First-principles data

HSE06 on r2SCAN geometries run on amorphous In-Ga-Zn oxide (In:Ga:Zn = 4:1:1), O atom (bonded to 2 In and 2 Zn; 2.91 Å from the defect) at interstitial H (charge -1; as a hydroxyl; nearest metals Zn at 2.3 Å, Ga at 2.5 Å, In at 2.5 Å, Zn at 2.7 Å and Ga at 2.8 Å) (remark: such values missed their lab check; a learned potential made the glass; it may ionize in a larger cell; metals trap two of the electrons, and in HSE06 such forms are almost never as stable as charge +1; the sign means little, as η is near 1) finished: quadrupole coupling C_Q of ¹⁷O = -2.09 MHz
r2SCAN run on Ti on Cu's site in amorphous Cu50Ta50, mean over sites (remark: not checked against measurements; a learned potential made the glass; only 1 site gave a value; sites were chosen for an easy hop of the host's atom) finished: barrier to hop into a neighbouring Cu vacancy = 0.60 eV
r2SCAN on HSE06 geometries run on wurtzite ZnO in P63mc, C on O's site, charge +1, spin 3/2, about C3v symmetry, nucleus: O with 4 Zn at 1.93 to 2.00 Å, 3.22 Å from the atom with the most spin, mean of 9 alike (remark: this charge is never the stable one; in a test radical the isotropic part was over 25% off the all-electron value) finished: isotropic ¹⁷O hyperfine coupling a = -4.08 MHz, axial ¹⁷O hyperfine coupling b (A∥ = a + 2b) = -2.93 MHz
ωB97M-V//ωB97X-D3(BJ) run on gas-phase dissociation MoO2(acac)2⁻ → MoO2(acac)⁻ + acac, acac: acetylacetonato (remark: not checked against measurements; a ground state's spin is unsure) finished: dissociation energy at 0 K = 3.11 eV
r2SCAN run on a-InGaO (In:Ga = 3:1), Ga atom (bonded to 4 O; 2.93 Å from the defect) at interstitial H (charge +1; as a hydroxyl; nearest metals In at 2.5 Å, In at 2.7 Å, In at 2.7 Å, Ga at 2.8 Å and Ga at 2.9 Å) (remark: such values missed their lab check; a learned potential made the glass; includes a lasting rearrangement of the glass) finished: quadrupole coupling C_Q of ⁷¹Ga = 10.6 MHz, field-gradient asymmetry η = 0.61
RPBE + defect scattering theory run on TiSi2 in Cmcm, interstitial P (remark: not checked against measurements; a host atom left its site as it relaxed; another form has nearly the same energy) finished: residual resistivity in the dilute limit (averaged over directions) = 69.5 μΩ cm per at.%
PBE0-D3(BJ) on r2SCAN+rVV10 geometries run on Si28B6P4O75 glass (a borophosphosilicate with Si, B and P in the atomic proportions 14:3:2), reaction Si-O + H2O → Si-OH + H-O of one molecule with one Si-O bond, at one 1.62 Å bond picked as typical, with the attacked Si bonded to 4 O, and the leaving O to 2 Si at an angle of 143° to the bond (remark: the same calculation in r2SCAN+rVV10 missed its lab check on reaction energies; the glass is a bond-switching model) finished: reaction energy (from the free gas and the empty glass, negative if favourable) = 0.36 eV
RPBE run on L10 InMg (remark: not checked against measurements) finished: Fermi surface area summed over both spins = 38.1 Å⁻², mean Fermi velocity = 14.2 ×10⁵ m/s, density of states at the Fermi level = 0.421 states/(eV atom)
LAK on r2SCAN geometries run on amorphous indium gallium zinc oxide with an atomic ratio of In:Ga:Zn = 1:1:2, Zn atom (neighbours O at 1.89, 1.89 and 1.98 Å; nearest metal Zn at 2.65 Å; 4.63 Å from the defect) at an O vacancy holding one H (charge 0; as H on metal; the missing O was bonded to 1 In, 1 Ga and 2 Zn; nearest metals Zn at 1.9 Å, Ga at 2.0 Å, In at 2.1 Å, Zn at 2.3 Å and Zn at 3.4 Å) (remark: a learned potential made the glass; it may ionize in a larger cell; this form is never the stable one in HSE06) finished: net s spin on the atom (in its PAW sphere) = 0.016 electrons, net p spin on the atom (in its PAW sphere) = 0.028 electrons, net d spin on the atom (in its PAW sphere) = 0.013 electrons
PBEsol (partly with r2SCAN force constants) + T-matrix and Boltzmann transport run on cubic diamond (C), magnesium interstitial defect, neutral (remark: the same calculation in r2SCAN missed its lab check; rough, as it's largely extrapolated to long waves; from a small supercell, whose images affect the defect strongly) finished: lattice thermal conductivity at 300 K (1e21 defects/cm³) = 162 W/(m K)
HSE06+rVV10 on r2SCAN+rVV10 geometries run on Na adatom on free-standing O-doped 1H-MoTe2 monolayer (one upper-face Te replaced by O) (remark: the same calculation in r2SCAN+rVV10 missed its lab check; a lower path may be missing) finished: energy relative to the free atom (at the transition state for passing through) = 1.99 eV, energy relative to an adatom on the pristine sheet (at the transition state for passing through) = 3.17 eV
ωB97M-V//ωB97X-D3(BJ) run on gas-phase dissociation TaCpCl4⁺ → TaCpCl3⁺ + Cl (remark: not checked against measurements) finished: dissociation energy at 0 K = 0.45 eV
r2SCAN run on amorphous In-Ga-Zn oxide (In:Ga:Zn = 1:2:1), O atom (bonded to 3 Ga; 3.89 Å from the defect) at interstitial H (charge +1; as a hydroxyl; nearest metals Zn at 2.4 Å, Zn at 2.5 Å, Zn at 2.7 Å, Ga at 3.1 Å and Ga at 3.1 Å) (remark: such values missed their lab check; a learned potential made the glass) finished: quadrupole coupling C_Q of ¹⁷O = 5.91 MHz, field-gradient asymmetry η = 0.16
r2SCAN with HSE06 band edges run on cubic MgO in Fm-3m, substitutional erbium on the magnesium site, with chemical potentials relative to the elements of 0 eV for Er and 0 eV for Mg (remark: the guest's 4f shell is frozen; not checked against measurements) finished: formation energy with Fermi level at valence band top (charge +1) = -3.71 eV, formation energy with Fermi level in mid gap = -0.44 eV
PBEsol + Boltzmann transport with electron-phonon scattering run on CsCl-type LaTl in Pm-3m (remark: the same calculation in r2SCAN missed its lab check on Hall coefficients for a constant mean free path) finished: ordinary weak-field Hall coefficient at 295 K (negative if electron-like) = -10.6 ×10⁻¹⁰ m³/C, phonon-limited Hall mobility at 295 K = 16 cm²/(V s)
ωB97M-V//r2SCAN+rVV10 run on clean bixbyite In2O3(111), reaction InCl3(PEt3)2* + 3 H* (on O) → In vacancy holding 3 H + InCl3(PEt3)2(g) at a top In atom (originally bonded to 5 O), 1.78 nm² cell (remark: not checked against measurements; a state may be metastable) finished: desorption energy of the etch product = 2.98 eV
transition-state theory on r2SCAN+rVV10 run on amorphous HfO2 with 6.7 OH per 100 Å² of surface, hexafluoroacetylacetone (enol) adsorbed, 1.19 nm² cell, gas at 10 Pa (remark: not checked against measurements; one patch of a glass that a learned potential made) finished: log10 of the equilibrium fractional coverage by the intact molecule, ignoring reactions (250 °C) = -3.4
ωB97X-D3(BJ) run on gaseous AlO(OH), name: hydroxooxoaluminium finished: zero-point energy = 0.427 eV
PBE0-D3(BJ)/SMD//B3LYP-D4 with no outer waters run on [Ga(H2O)6]³⁺(aq) + C3H5NO2S²⁻(aq) ⇌ [Ga(C3H5NO2S)(H2O)3]⁺(aq) + 3 H2O, ligand, in any protonation state: L-cysteinate (remark: the same calculation in ωB97M-V/SMD missed its lab check; the method's mean absolute error on like measurements is 8.8 log units) finished: log10 of the binding constant at 25 °C = 43.4
r2SCAN run on rhombohedral Ca2GePd3 in R-3m, r2SCAN structure finished: ballistic conductance per area (across the (0001) plane) = 0.455 ×10¹⁵ S/m², ballistic conductance per area (across the (10-10) plane) = 0.302 ×10¹⁵ S/m², ballistic conductance per area (across the (11-20) plane) = 0.305 ×10¹⁵ S/m², ballistic conductance per area (across the (10-11) plane) = 0.321 ×10¹⁵ S/m²
r2SCAN on r2SCAN+rVV10 geometries run on a-SiO2 functionalized with OH at 4.1 groups/nm², intact adsorbed acetylacetone (enol), coverage 0.69 per nm² (remark: one small patch, and a learned potential made the glass; the surface is metastable, as it has a lower form) finished: shift of the vacuum level by the adsorbate (relative to the adsorbate-free surface) = -0.13 eV
r2SCAN+rVV10//rev-vdW-DF2 run on SiHBr3 adsorbed on Mo(110) (remark: the same calculation in rev-vdW-DF2 missed its lab check on binding energies; some starts fell apart, so it may be short-lived) finished: harmonic free energy of adsorption at 10 Pa (200 °C) = 0.17 eV, harmonic free energy of adsorption at 10 Pa (300 °C) = 0.42 eV, harmonic free energy of adsorption at 10 Pa (400 °C) = 0.66 eV
ωB97M-V//ωB97X-D3(BJ) run on gas-phase dissociative ionization e⁻ + GaMeCl2 → GaMeCl + Cl⁺ + 2 e⁻ (remark: not checked against measurements) finished: thermochemical threshold energy at 0 K = 17.36 eV
scalar-relativistic r2SCAN run on an isolated pair of neutral S and La atoms, lowest electronic state found finished: highest occupied orbital energy (2 Å apart) = -3.27 eV, highest occupied orbital energy (2.2 Å apart) = -3.52 eV